First-principles data

compound  theory  remark  log₁₀(k_−1/s⁻¹), reverse step, per site with θ = 1 for each reacting adsorbate, T = 300 °C
NbI5* + Si* -> NbI4* + SiI* step on the Si-terminated NbSi2(10-12) slab  harmonic transition-state theory on r²SCAN+rVV10//rev-vdW-DF2  the same calculation in rev-vdW-DF2 missed its lab check on barriers; the surface itself rearranges; a pose with a barely broken bond is lower; only an estimate, as no saddle converged  -7.3